compound; symmetry; method; result
MgZnSn2As4; I-4; r2SCAN+rVV10; mass-specific heat capacity at 300 K 0.299 J g⁻¹ K⁻¹
YCuSnS3; Ama2; r²SCAN; "band center of the strongest IR absorption 208 cm⁻¹; intensity of the strongest IR band 759 km/mol; sum of IR intensities 2902 km/mol; wavenumber of the highest-lying longitudinal polar phonon 313 cm⁻¹"
SrBiO₂(NO₃); Cm; r²SCAN; total (electronic + ionic) dielectric constant 10
half-Heusler ZrNiBi; -; PBEsol with spin–orbit coupling; "resistivity temperature coefficient α at 300 K 0.35 % per K; 77 K resistivity 11 μΩ-cm; lowest 8 nm nanowire resistivity among the three axes at 300 K 65 μΩ-cm; 300 K current-weighted mean free path of conduction electrons 2.5 nm; Drude scattering time τ at 300 K 5.5 fs; Wiedemann–Franz electronic thermal conductivity at 300 K 13 W/m·K"